Simulation summary

With a collision-limit estimate on PBE0-D3(BJ), we obtain for the gas-phase reaction Pt(CO)2 → Pt(CO) + CO (remark: not checked against measurements) a log10(k∞,max/s⁻¹) at 200 °C of -6.5, a log10(k∞,max/s⁻¹) at 300 °C of -2.4 and a log10(k∞,max/s⁻¹) at 400 °C of 0.5.
Calculations on an O atom (bonded to 4 In at 2.12 to 2.30 Å) in In2O3 in the amorphous state (quenched sample no. 1, free of defects) with HSE06 on r²SCAN geometries (remark: such values missed their lab check; a learned potential made the glass) yield a ¹⁷O quadrupole coupling constant (C_Q) of 2.15 MHz.
With r²SCAN with HSE06 band edges + a hydrogenic model with r²SCAN's band mass, we obtain for a Zn-on-Al substitution in luzonite Ga3AlAs4 (space group P-43m) (alloy with an ordered atomic arrangement) (remark: this method missed its lab check) an acceptor level (0/-1) above Ev of 0.04 eV and an acceptor level (0/-1) below Ec of 1.63 eV.
Calculations on the reaction MoOF4 → MoOF3* + F* at a full inhibitor layer of acetic acid (bound by AcOH → C2H3O2* + ½ H2; 5.6 per nm²) on bare (100) face of TiN (1.78 nm² supercell) with rev-vdW-DF2//r²SCAN+rVV10 (remark: not checked against measurements; from a constrained structure, not a true saddle; the inhibitors move aside, over an unknown barrier) yield a ΔE‡ relative to the separated reactants of 0.21 eV and a shift of the transition-state energy by the inhibitor, inhibited less uninhibited surface, each at its best site of 3.45 eV.
Calculations on the C-H pair (C_N–H_i) in β-trisilicon tetranitride (charge 0, Cs symmetry, local vibrational mode: the 2nd highest of 2, a bend or wag of H across its bond to C) with r²SCAN (remark: may lie within the host's longitudinal optical band) yield a KE(defect H)/KE(mode) of 0.73, a KE(defect C)/KE(mode) of 0.19 and an angle between the c axis and the displacement of the defect H atom of 90 deg.
Calculations on the gas-phase dissociative electron attachment e⁻ + tBuOH → OtBu + H⁻ (parent molecule: tert-butanol) with r²SCAN-D4//ωB97X-D3(BJ) (remark: not checked against measurements) yield a thermochemical threshold at 0 K of 3.57 eV.
Calculations on Cl on O's site next to a vacancy of O in α-Al2O3 (space group R-3c) (charge 0, spin 1/2, about C1 symmetry, nucleus: O with 4 Al at 1.82 to 2.04 Å, 3.31 Å from the atom with the most spin) with DD-PBE0 on HSE06 geometries yield an isotropic ¹⁷O HFCC of -49.1 MHz, a ¹⁷O anisotropic HFCC A_aniso (A∥ = A_iso + 2A_aniso) of -5.19 MHz, a nuclear quadrupole coupling constant of ¹⁷O of 2.79 MHz and a spin density integrated over the atom's Voronoi cell of 0.043 electrons.
Calculations on the formation of [Ga(C4H4O6)(H2O)4]⁺ from [Ga(H2O)6]³⁺ and C4H4O6²⁻ in aqueous solution with release of 2 H2O (ligand, in any protonation state: L-tartrate) with LC-ωPBE-D3(BJ)/SMD//B3LYP-D4 with no outer waters (remark: the same calculation in ωB97M-V/SMD missed its lab check; the method's mean absolute error on like measurements is 8.8 log units) yield a log K for binding at 25 °C of 20.3.
Calculations on the dissociation of adsorbed CH3CH2OH into adsorbed CH2CH2OH and H on Co(0001) with r²SCAN+rVV10//rev-vdW-DF2 (remark: not checked against measurements) yield a ΔE of reaction with adsorbates at infinite separation of 0.03 eV.
Calculations on the gas-phase reaction Al(tBu)Cl2 → AlHCl2 + Me2C=CH2 with r²SCAN-D4//PBE0-D3(BJ) (remark: not checked against measurements) yield a ΔH_rxn at 298 K of 98.2 kJ/mol.
With optB88-vdW//rev-vdW-DF2, we obtain for the reaction BF* → B* + F* on Rh(211) (remark: the same calculation in rev-vdW-DF2 missed its lab check) an energy barrier for the surface reaction from the adsorbed initial state of 1.63 eV.
With r²SCAN, we obtain for Ir_Ta substitutional defect in amorphous Ru50Ta50 (site average) (remark: not checked against measurements; a learned potential made the glass; only 2 sites gave a value) a ΔE_sub, reference: bulk Ir, bulk Ta of -0.22 eV.
With scalar-relativistic ωB97M-V, we obtain for a two-atom system of uncharged Y and Zr in free space (head-on approach along the lowest potential curve found, at the stated c.m. energy) (remark: not checked against measurements) a classical turning point at 1 eV of 1.974 angstrom, a classical turning point at 3 eV of 1.856 angstrom, a classical turning point at 10 eV of 1.664 angstrom, a classical turning point at 30 eV of 1.441 angstrom, a classical turning point at 100 eV of 1.164 angstrom and a classical turning point at 300 eV of 0.909 angstrom.
Calculations on Si-Ge bond breaking by HF(aq) in SiGe modeled as a SiH2(OH)-Ge(GeH3)3 cluster (with 3 extra explicit water molecules and 1 M etchant, via an associative route) with LC-ωPBE-D3(BJ)/SMD//B3LYP-D4 (remark: this method missed its lab check) yield a reactant-complex free energy at 25 °C, referenced to the free reactants of 21.6 kJ/mol, a relative Gibbs free energy of TS1 (Si-F bond forming and 2 H transfers, 25 °C, separated reactants set to zero) of 54.6 kJ/mol, a free energy of intermediate 1 (adduct) at 25 °C with respect to the separated reactants of 54.4 kJ/mol, a second-intermediate free energy referenced to the free reactants (bond broken, entering group bonded to the centre, 25 °C) of 59.1 kJ/mol, a TS3 free energy referenced to the free reactants (H transfer, 25 °C) of 58.6 kJ/mol and a ΔG of the product complex vs. separated reactants (25 °C) of -59.5 kJ/mol.
With r²SCAN, we obtain for an In atom (neighbours O at 2.08, 2.15, 2.18, 2.24, 2.27 and 2.28 Å; nearest metal Ga at 3.01 Å; 4.54 Å from the defect) at an O vacancy (charge +1; the missing O was bonded to 1 Ga and 3 Zn; nearest metals Zn at 2.1 Å, Zn at 2.2 Å, Zn at 2.5 Å, Ga at 2.5 Å and Ga at 3.1 Å) in amorphous 1:3:6 indium-gallium-zinc oxide (remark: not checked against measurements; a learned potential made the glass; this method's Ga and In couplings were 30 to 70% too small in two measured radicals; the isotropic part lacks core polarization; this form is never the stable one in HSE06) an isotropic part of the ¹¹⁵In hyperfine tensor of -14.7 MHz, a ¹¹⁵In A-tensor principal value (smallest by absolute value) of -13.7 MHz, a ¹¹⁵In hyperfine coupling tensor principal component (intermediate in magnitude) of -14.6 MHz and a ¹¹⁵In HFCC (largest-magnitude principal component) of -15.8 MHz.
Calculations on the band of the bend of SiH bonded to three Ge (2 modes per cell) at the reacting site before the step Si-H* + SiMe3(NMe2) → Si-SiMe3* + HNMe2 on hydrogen-covered (100) face of Si0.5Ge0.5 (2×1 phase, one H bound to each dimer atom) (cell area 1.2 nm²) with PBEsol (remark: not checked against measurements; one random arrangement of the alloy) yield an out-of-plane IR intensity per cell of 0.3 km/mol.